Simulation summary

DFT-r2SCAN run on Co3Ni2Pt intermetallic (No. 5) finished: ΔHf = 0.0 eV per atom